## Ti3Nb2Ru5 (P2/m)
DFT-r2SCAN results
cell parameter a: 6.933 Å
lattice parameter b: 3.098 Å
lattice constant c: 6.972 Å
ρ: 9.257 g/cm3
average nearest-neighbor distance ⟨d_NN⟩: 2.669 Å
angle between the a and c axes of the conventional cell: 90.38 deg

## FeCo2 (#187)
DFT-PBEsol results
cell parameter a: 2.443 Å
lattice constant c: 12.02 Å
ρ: 9.291 g/cm3
average nearest-neighbor distance ⟨d_NN⟩: 2.439 Å
shortest Co nearest-neighbour distance: 2.435 Å
maximum first-shell Co–neighbour separation r_max: 2.468 Å

## PdPtCo2O4 (C2/m)
DFT (LDA) results
cell parameter a: 11.81 Å
lattice parameter b: 2.783 Å
lattice constant c: 4.814 Å
ρ: 10.24 g/cm3
average nearest-neighbor distance ⟨d_NN⟩: 1.892 Å
angle between the a and c axes of the conventional cell: 97.82 deg

## W3MoSi8 (C2/m), at 4 GPa
DFT-PBEsol results
cell parameter a: 12.33 Å
lattice parameter b: 3.183 Å
lattice constant c: 8.415 Å
ρ: 9.166 g/cm3
average nearest-neighbor distance ⟨d_NN⟩: 2.584 Å
shortest W nearest-neighbour distance: 2.595 Å

## Mo2ReS3Se3, atomically thin sheet
DFT-r2SCAN results
cell parameter a: 3.319 Å
lattice parameter b: 16.94 Å
average nearest-neighbor distance ⟨d_NN⟩: 2.429 Å
out-of-plane distance between the outermost atoms: 3.335 Å
shortest Se nearest-neighbour distance: 2.518 Å
maximum first-shell Se–neighbour separation r_max: 2.543 Å

## ScInN2 (C2/m), +1% biaxial strain in the (001) plane
DFT-PBEsol results
cell parameter a: 16.89 Å
lattice parameter b: 3.263 Å
lattice constant c: 5.561 Å
ρ: 6.465 g/cm3
average nearest-neighbor distance ⟨d_NN⟩: 2.264 Å
shortest In nearest-neighbour distance: 2.274 Å

## LaScO3 (R-3c), at 2 GPa
DFT-r2SCAN results
cell parameter a: 5.755 Å
lattice constant c: 13.80 Å
ρ: 5.836 g/cm3
average nearest-neighbor distance ⟨d_NN⟩: 2.141 Å
measured: LaScO3 (perovskite, Pnma) at ambient pressure: density = 5.786 g/cm³ (from unit-cell volume)

## Hf5ZrN6 (#187), (11-20) biaxial strain, ε = -2.4%
DFT-PBE results
cell parameter a: 3.110 Å
lattice constant c: 15.96 Å
ρ: 13.02 g/cm3
average nearest-neighbor distance ⟨d_NN⟩: 2.217 Å
shortest Zr nearest-neighbour distance: 2.240 Å
maximum first-shell Zr–neighbour separation r_max: 2.279 Å

## wurtzite aluminium antimonide (#186)
DFT-PBEsol results
cell parameter a: 4.350 Å
lattice constant c: 7.158 Å
ρ: 4.212 g/cm3
average nearest-neighbor distance ⟨d_NN⟩: 2.668 Å
shortest Al nearest-neighbour distance: 2.668 Å
maximum first-shell Al–neighbour separation r_max: 2.678 Å
measured: AlSb (F-43m): density = 4.28 g/cm³

## InGaAl2Sb4 (P1), Cm order with 54% unlike pairs
DFT-PBEsol results
cell parameter a: 4.410 Å
lattice parameter b: 7.641 Å
lattice constant c: 7.647 Å
ρ: 4.957 g/cm3
average nearest-neighbor distance ⟨d_NN⟩: 2.674 Å

## KScTi2O6 (#25), at a pressure of 10 GPa
DFT-PBEsol results
cell parameter a: 3.299 Å
lattice parameter b: 7.383 Å
lattice constant c: 4.682 Å
ρ: 4.016 g/cm3
average nearest-neighbor distance ⟨d_NN⟩: 1.923 Å
shortest K nearest-neighbour distance: 2.461 Å

## Y2C2IBr, atomically thin sheet
DFT-PBE results
cell parameter a: 3.845 Å
lattice parameter b: 7.167 Å
average nearest-neighbor distance ⟨d_NN⟩: 2.219 Å
out-of-plane distance between the outermost atoms: 6.807 Å
shortest Br nearest-neighbour distance: 2.900 Å
maximum first-shell Br–neighbour separation r_max: 3.091 Å